First-principles data

Q: What does HSE06+SOC give for holes in CuAlTeS (Cc)?
A: The Seebeck coefficient (1e+18 cm⁻³ doping, 600 K) is 592 μV/K, the Seebeck coefficient (1e+19 cm⁻³ doping, 600 K) is 398 μV/K, the Seebeck coefficient (1e+20 cm⁻³ doping, 600 K) is 232 μV/K and the Seebeck coefficient (1e+21 cm⁻³ doping, 600 K) is 131 μV/K.

Q: What does r2SCAN+SOC give for holes in Ga1 O3 P1 S1 (#1)?
A: The Seebeck coefficient (1e+18 cm⁻³ doping, 600 K) is 785 μV/K, the Seebeck coefficient (1e+19 cm⁻³ doping, 600 K) is 586 μV/K, the Seebeck coefficient (1e+20 cm⁻³ doping, 600 K) is 388 μV/K and the Seebeck coefficient (1e+21 cm⁻³ doping, 600 K) is 192 μV/K.

Task: estimate the r2SCAN+SOC result for n-type carriers in Pt1 Se2 (#166) (remark: The undoped crystal's own electrons and holes change the coefficient by 10 μV/K or more up to 10¹⁹ per cm³ at 600 K and up to 10²⁰ at 900 K, and the second set's often at heavier doping and lower temperature too. Those values hang on the gap, and on giving electrons and holes the same relaxation time. r2SCAN usually makes a gap too narrow. HSE06 gives these bands a gap of 0.76 eV).
Answer: Seebeck coefficient (1e+18 cm⁻³ doping, 600 K) -327 μV/K, Seebeck coefficient (1e+19 cm⁻³ doping, 600 K) -448 μV/K, Seebeck coefficient (1e+20 cm⁻³ doping, 600 K) -280 μV/K and Seebeck coefficient (1e+21 cm⁻³ doping, 600 K) -113 μV/K

Q: What does HSE06+SOC give for holes in AgGaTeSe (Cc)?
A: The Seebeck coefficient (1e+18 cm⁻³ doping, 600 K) is 526 μV/K, the Seebeck coefficient (1e+19 cm⁻³ doping, 600 K) is 334 μV/K, the Seebeck coefficient (1e+20 cm⁻³ doping, 600 K) is 180 μV/K and the Seebeck coefficient (1e+21 cm⁻³ doping, 600 K) is 82 μV/K.

Task: estimate the r2SCAN+SOC result for holes in Ca1 O6 Sn1 Te1 (#163).
Answer: Seebeck coefficient (1e+18 cm⁻³ doping, 600 K) 827 μV/K, Seebeck coefficient (1e+19 cm⁻³ doping, 600 K) 629 μV/K, Seebeck coefficient (1e+20 cm⁻³ doping, 600 K) 431 μV/K and Seebeck coefficient (1e+21 cm⁻³ doping, 600 K) 237 μV/K

Q: What does r2SCAN+SOC give for n-type carriers in Cd1 Hg1 S2 (#160) (remark: The undoped crystal's own electrons and holes change the coefficient by 10 μV/K or more up to 10¹⁸ per cm³ at 900 K, and the second set's often at heavier doping and lower temperature too. Those values hang on the gap, and on giving electrons and holes the same relaxation time. r2SCAN usually makes a gap too narrow. HSE06 gives these bands a gap of 1.11 eV)?
A: The Seebeck coefficient (1e+18 cm⁻³ doping, 600 K) is -264 μV/K and the Seebeck coefficient (1e+19 cm⁻³ doping, 600 K) is -112 μV/K.

Q: What does r2SCAN+SOC give for holes in Lu2 O2 S1 (#164)?
A: The Seebeck coefficient (1e+18 cm⁻³ doping, 600 K) is 682 μV/K, the Seebeck coefficient (1e+19 cm⁻³ doping, 600 K) is 485 μV/K, the Seebeck coefficient (1e+20 cm⁻³ doping, 600 K) is 290 μV/K and the Seebeck coefficient (1e+21 cm⁻³ doping, 600 K) is 110 μV/K.

Task: estimate the HSE06+SOC result for holes in Cl4 Ga1 Rb1 (#62) (remark: The holes are so heavy that they may hop rather than move in bands, which the calculation assumes).
Answer: Seebeck coefficient (1e+18 cm⁻³ doping, 600 K) 798 μV/K, Seebeck coefficient (1e+19 cm⁻³ doping, 600 K) 599 μV/K, Seebeck coefficient (1e+20 cm⁻³ doping, 600 K) 401 μV/K and Seebeck coefficient (1e+21 cm⁻³ doping, 600 K) 205 μV/K

Task: estimate the r2SCAN+SOC result for n-type carriers in O11 Sn4 Sr4 (#1).
Answer: Seebeck coefficient (1e+18 cm⁻³ doping, 600 K) -662 μV/K, Seebeck coefficient (1e+19 cm⁻³ doping, 600 K) -465 μV/K, Seebeck coefficient (1e+20 cm⁻³ doping, 600 K) -274 μV/K and Seebeck coefficient (1e+21 cm⁻³ doping, 600 K) -112 μV/K

Task: estimate the HSE06+SOC result for n-type carriers in Al1 Ga1 Sr1 Te4 (#125).
Answer: Seebeck coefficient (1e+18 cm⁻³ doping, 600 K) -410 μV/K, Seebeck coefficient (1e+19 cm⁻³ doping, 600 K) -219 μV/K and Seebeck coefficient (1e+20 cm⁻³ doping, 600 K) -76 μV/K

Q: What does r2SCAN+SOC give for n-type carriers in Be1 H4 N1 O4 P1 (#33)?
A: The Seebeck coefficient (1e+18 cm⁻³ doping, 600 K) is -504 μV/K, the Seebeck coefficient (1e+19 cm⁻³ doping, 600 K) is -308 μV/K and the Seebeck coefficient (1e+20 cm⁻³ doping, 600 K) is -131 μV/K.

Task: estimate the HSE06+SOC result for holes in trirutile-type Al2TeO6.
Answer: Seebeck coefficient (1e+18 cm⁻³ doping, 600 K) 622 μV/K, Seebeck coefficient (1e+19 cm⁻³ doping, 600 K) 424 μV/K, Seebeck coefficient (1e+20 cm⁻³ doping, 600 K) 232 μV/K and Seebeck coefficient (1e+21 cm⁻³ doping, 600 K) 79 μV/K

Task: estimate the HSE06+SOC result for holes in As4 Cd1 Ge2 Zn1 (#82).
Answer: Seebeck coefficient (1e+18 cm⁻³ doping, 600 K) 544 μV/K, Seebeck coefficient (1e+19 cm⁻³ doping, 600 K) 351 μV/K, Seebeck coefficient (1e+20 cm⁻³ doping, 600 K) 181 μV/K and Seebeck coefficient (1e+21 cm⁻³ doping, 600 K) 77 μV/K

Q: What does r2SCAN+SOC give for n-type carriers in Ba1 Nb1 O6 Sr1 Y1 (#2)?
A: The Seebeck coefficient (1e+18 cm⁻³ doping, 600 K) is -721 μV/K, the Seebeck coefficient (1e+19 cm⁻³ doping, 600 K) is -523 μV/K, the Seebeck coefficient (1e+20 cm⁻³ doping, 600 K) is -327 μV/K and the Seebeck coefficient (1e+21 cm⁻³ doping, 600 K) is -146 μV/K.

Task: estimate the HSE06+SOC result for electrons in ZnScF5 (C2/c).
Answer: Seebeck coefficient (1e+18 cm⁻³ doping, 600 K) -537 μV/K, Seebeck coefficient (1e+19 cm⁻³ doping, 600 K) -341 μV/K, Seebeck coefficient (1e+20 cm⁻³ doping, 600 K) -162 μV/K and Seebeck coefficient (1e+21 cm⁻³ doping, 600 K) -25 μV/K

Task: estimate the HSE06+SOC result for n-type carriers in double perovskite Ca2TiSiO6.
Answer: Seebeck coefficient (1e+18 cm⁻³ doping, 600 K) -752 μV/K, Seebeck coefficient (1e+19 cm⁻³ doping, 600 K) -554 μV/K, Seebeck coefficient (1e+20 cm⁻³ doping, 600 K) -357 μV/K and Seebeck coefficient (1e+21 cm⁻³ doping, 600 K) -176 μV/K

Task: estimate the r2SCAN+SOC result for holes in B1 TmSb (remark: The undoped crystal's own electrons and holes change the coefficient by 10 μV/K or more up to 10²¹ per cm³ at 300 K, up to 10²¹ at 600 K and up to 10²¹ at 900 K, and the second set's often at heavier doping and lower temperature too. Those values, of which some even have their sign reversed, hang on the overlap, and on giving electrons and holes the same relaxation time. r2SCAN can close a real gap. In the DFT code and without spin-orbit coupling, HSE06 gives these bands no gap).
Answer: Seebeck coefficient (1e+18 cm⁻³ doping, 600 K) -13 μV/K, Seebeck coefficient (1e+19 cm⁻³ doping, 600 K) -13 μV/K, Seebeck coefficient (1e+20 cm⁻³ doping, 600 K) -12 μV/K and Seebeck coefficient (1e+21 cm⁻³ doping, 600 K) 4 μV/K

Q: What does HSE06+SOC give for holes in K2GeAs2 (Ibam)?
A: The Seebeck coefficient (1e+18 cm⁻³ doping, 600 K) is 676 μV/K, the Seebeck coefficient (1e+19 cm⁻³ doping, 600 K) is 478 μV/K, the Seebeck coefficient (1e+20 cm⁻³ doping, 600 K) is 285 μV/K and the Seebeck coefficient (1e+21 cm⁻³ doping, 600 K) is 118 μV/K.

Task: estimate the r2SCAN+SOC result for holes in wurtzite BeTe.
Answer: Seebeck coefficient (1e+18 cm⁻³ doping, 600 K) 497 μV/K, Seebeck coefficient (1e+19 cm⁻³ doping, 600 K) 305 μV/K, Seebeck coefficient (1e+20 cm⁻³ doping, 600 K) 151 μV/K and Seebeck coefficient (1e+21 cm⁻³ doping, 600 K) 47 μV/K

Q: What does r2SCAN+SOC give for n-type carriers in B2 Rh5 Sc2 Si1 (#127) (remark: The undoped crystal's own electrons and holes change the coefficient by 10 μV/K or more up to 10²¹ per cm³ at 300 K, up to 10²¹ at 600 K and up to 10²¹ at 900 K, and the second set's often at heavier doping and lower temperature too. Those values hang on the overlap, and on giving electrons and holes the same relaxation time. r2SCAN can close a real gap. HSE06 gives these bands no gap)?
A: The Seebeck coefficient (1e+18 cm⁻³ doping, 600 K) is -22 μV/K, the Seebeck coefficient (1e+19 cm⁻³ doping, 600 K) is -22 μV/K, the Seebeck coefficient (1e+20 cm⁻³ doping, 600 K) is -21 μV/K and the Seebeck coefficient (1e+21 cm⁻³ doping, 600 K) is -17 μV/K.

Q: What does HSE06+SOC give for holes in Br3 H3 N1 Sc1 (#2)?
A: The Seebeck coefficient (1e+18 cm⁻³ doping, 600 K) is 661 μV/K, the Seebeck coefficient (1e+19 cm⁻³ doping, 600 K) is 463 μV/K, the Seebeck coefficient (1e+20 cm⁻³ doping, 600 K) is 268 μV/K and the Seebeck coefficient (1e+21 cm⁻³ doping, 600 K) is 95 μV/K.

Task: estimate the HSE06+SOC result for holes in H1 K1 O3 Se1 (#2).
Answer: Seebeck coefficient (1e+18 cm⁻³ doping, 600 K) 766 μV/K, Seebeck coefficient (1e+19 cm⁻³ doping, 600 K) 568 μV/K, Seebeck coefficient (1e+20 cm⁻³ doping, 600 K) 369 μV/K and Seebeck coefficient (1e+21 cm⁻³ doping, 600 K) 170 μV/K

Q: What does r2SCAN+SOC give for n-type carriers in Cu2 Se2 Si1 Te2 Zn1 (#42) (remark: The undoped crystal's own electrons and holes change the coefficient by 10 μV/K or more up to 10¹⁸ per cm³ at 600 K and up to 10¹⁹ at 900 K, and the second set's often at heavier doping and lower temperature too. Those values hang on the gap, and on giving electrons and holes the same relaxation time. r2SCAN usually makes a gap too narrow. HSE06 gives these bands a gap of 0.85 eV)?
A: The Seebeck coefficient (1e+18 cm⁻³ doping, 600 K) is -203 μV/K, the Seebeck coefficient (1e+19 cm⁻³ doping, 600 K) is -233 μV/K and the Seebeck coefficient (1e+20 cm⁻³ doping, 600 K) is -100 μV/K.

Task: estimate the r2SCAN+SOC result for n-type carriers in D023 Pd3In (remark: The undoped crystal's own electrons and holes change the coefficient by 10 μV/K or more up to 10²¹ per cm³ at 300 K, up to 10²¹ at 600 K and up to 10²¹ at 900 K, and the second set's often at heavier doping and lower temperature too. Those values, of which some even have their sign reversed, hang on the overlap, and on giving electrons and holes the same relaxation time).
Answer: Seebeck coefficient (1e+18 cm⁻³ doping, 600 K) 0 μV/K, Seebeck coefficient (1e+19 cm⁻³ doping, 600 K) 0 μV/K, Seebeck coefficient (1e+20 cm⁻³ doping, 600 K) 0 μV/K and Seebeck coefficient (1e+21 cm⁻³ doping, 600 K) -7 μV/K